DFT results

Task: estimate the PBEsol result for a (10-10) thin film of CdSe (~11 Å thick, outermost Se replaced by Te).
Answer: E<sub>vac</sub> − E<sub>CBM</sub> 4.2 eV

Task: estimate the PBEsol result for the (110) surface of thortveitite-type Cd2As2O7 (C2/m) (16.4 Å film).
Answer: E<sub>vac</sub> − E<sub>CBM</sub> 5.4 eV

Q: What does HSE06 give for the (001) theta-Al<sub>2</sub>O<sub>3</sub> surface (10.9 Å thick)?
A: The E<sub>vac</sub> − E<sub>CBM</sub> is 3.4 eV.
Experiment gives Al2O3 (phase not stated) an electron affinity of 1.35 eV.

Task: estimate the PBE+D3(BJ) result for the (100) β-InGaO<sub>3</sub> surface (6.4 Å thick).
Answer: E<sub>vac</sub> − E<sub>CBM</sub> 4.9 eV

Q: What does PBEsol give for a 2D slab of ZnTiO<sub>2</sub>Cl<sub>2</sub> (remark: doubtful)?
A: The E<sub>vac</sub> − E<sub>CBM</sub> is 5.4 eV.

Task: estimate the HSE06 result for a 2D slab of monoclinic MoSeTe (Pm) (number of layers: 2) (remark: doubtful).
Answer: E<sub>vac</sub> − E<sub>CBM</sub> 3.7 eV

Q: What does PBE give for the (110) tetragonal SiO<sub>2</sub> surface (I-4) (18.8 Å thick)?
A: The E<sub>vac</sub> − E<sub>CBM</sub> is 4.3 eV.
In the lab, SiO2 (amorphous) shows an electron affinity of 0.9 eV (298 K).

Task: estimate the PBE+D3 result for a (100) film of BaHCl (about 9 Å thick, with Sr for the outermost Ba).
Answer: E<sub>vac</sub> − E<sub>CBM</sub> 1.6 eV

Q: What does r2SCAN give for a 2D slab of trigonal Al<sub>2</sub>SeS (P-3m1) (number of layers: 2)?
A: The E<sub>vac</sub> − E<sub>CBM</sub> is 4.1 eV.

Q: What does rSCAN give for the (001) orthorhombic CdCl<sub>2</sub> surface (Pnnm) (9.7 Å thick)?
A: The E<sub>vac</sub> − E<sub>CBM</sub> is 4.7 eV.

Task: estimate the PBE0@PBE result for a 2D slab of monoclinic Sn<sub>2</sub>Ge<sub>2</sub>Se<sub>3</sub>Te (Pm) (1 layer thick) (remark: doubtful).
Answer: E<sub>vac</sub> − E<sub>CBM</sub> 3.1 eV

Task: estimate the LAK result for the (10-10) trigonal Sn<sub>3</sub>SSe<sub>2</sub> surface (P-3m1) (7.2 Å thick).
Answer: E<sub>vac</sub> − E<sub>CBM</sub> 4.0 eV

Task: estimate the PBE result for the (10-10) surface of wurtzite ZnS (P63mc) (16.4 Å film).
Answer: E<sub>vac</sub> − E<sub>CBM</sub> 3.7 eV
Measurements on ZnS (phase not stated) find an electron affinity of 3.9 eV (300 K).

Task: estimate the r2SCAN result for the (11-20) trigonal HgZnSeTe surface (P3m1) (8.6 Å thick).
Answer: E<sub>vac</sub> − E<sub>CBM</sub> 4.3 eV

Task: estimate the PBE result for the (001) surface of MgC2 (I4/mmm) (14.1 Å film).
Answer: E<sub>vac</sub> − E<sub>CBM</sub> 4.7 eV

Q: What does r2SCAN give for the (110) surface of NbP (I41md) (8.2 Å film)?
A: The E<sub>vac</sub> − E<sub>CBM</sub> is 3.9 eV.